Simulation summary

Li8NbO6 in P-1, No. 2
functional: DFT (r2SCAN)
formation energy per atom: -2.19 eV per atom

chromium antimony triselenide (CrSbSe3) in Pnma, No. 62
functional: r²SCAN+rVV10
formation energy per atom: -0.59 eV per atom

La2Fe3 in P-3m1
functional: r²SCAN+rVV10
formation energy per atom: 0.16 eV per atom

Ni0.875Zn0.125WO4 in P2/c, No. 13, random alloy
functional: r²SCAN+U
formation energy per atom: -1.96 eV per atom

Mo0.238V0.762Si2 in P6222, No. 180, random alloy
functional: DFT (r2SCAN)
formation energy per atom: -0.46 eV per atom

Hf4NbC4 in I4/m, No. 87
functional: DFT (r2SCAN)
formation energy per atom: -0.91 eV per atom

InP0.756As0.244 in F-43m, random alloy
functional: r²SCAN+rVV10
formation energy per atom: -0.35 eV per atom

Sr0.5Ba0.5Gd2O4 in Pnma, No. 62, random alloy
functional: DFT (r2SCAN)
formation energy per atom: -3.49 eV per atom

C5H4N2O7U in P21/c, No. 14
functional: r²SCAN+rVV10
formation energy per atom: -1.14 eV per atom

ZnGeAs1.786P0.214 in I-42d, No. 122, random alloy
functional: DFT (r2SCAN)
formation energy per atom: -0.23 eV per atom

Cu2GeTeS2 in Imm2, No. 44
functional: DFT (r2SCAN)
formation energy per atom: -0.30 eV per atom

ThPd2Ge2 in I4/mmm, No. 139
functional: DFT (r2SCAN)
formation energy per atom: -0.84 eV per atom